At the HSE06 level, an oxygen monovacancy (V(O)) in glassy O62.5Al25Si12.5 (mean over sites) (remark: this method missed its lab check; a learned potential made the glass; HSE06 spreads holes too much in silica) shows a +1 → +2 charge transition level above the valence band top, atoms fixed in the relaxed structure of charge state +1 of 0.95 eV, a vertical CTL (+1 → +2) depth from the CBM of 4.79 eV, a +1 → 0 charge transition level above the valence band top, atoms fixed in the relaxed structure of charge state +1 of 5.37 eV, a vertical CTL (+1 → 0) depth from the CBM of 0.37 eV, a -1 → 0 charge transition level above the valence band top, atoms fixed in the relaxed structure of charge state -1 of 3.03 eV and a vertical CTL (-1 → 0) depth from the CBM of 2.71 eV.